r²SCAN+rVV10 run on cesium cobalt oxide Cs₂Co₂O₅ (R3̄m) finished: computed min. direct gap = 1.21 eV
r²SCAN+rVV10 run on LaBi₆Se₉Br₃ (P6̄), no spin finished: computed min. direct gap = 1.07 eV
DFT (PBE) run on Mg(OH)Br (P63mc) finished: computed min. direct gap = 2.70 eV
HSE06 hybrid DFT run on lanthanum zinc oxide La₂ZnO₄ (I4/mmm) finished: computed min. direct gap = 2.97 eV, D_calc = 6.62 g/cm^3, formation energy ΔE_cp relative to the most competing phases = 94 meV/atom
HSE06 hybrid DFT run on KY(SO₄)₂ (P3̄m1) finished: computed min. direct gap = 7.15 eV, D_calc = 2.63 g/cm^3
HSE06 hybrid DFT run on thallium scandium zirconium sulfide TlScZrS₆ (C2/m) finished: computed min. direct gap = 1.90 eV
HSE06 hybrid DFT run on gold phosphide AuP (I4/mmm) finished: computed min. direct gap = 0.97 eV
r²SCAN+U run on FeSb2O6 (Immm) finished: computed min. direct gap = 0.93 eV